At the CCSD(T)//ωB97X-D3(BJ) level, the EI fragmentation of gaseous Pt(OAc) to Pt⁺ (Pt(OAc) + e⁻ → Pt⁺ + OAc + 2e⁻) (remark: not checked against measurements; includes a large, rough spin-orbit shift) shows a minimum energy thermochemically required for the reaction at 0 K of 11.92 eV.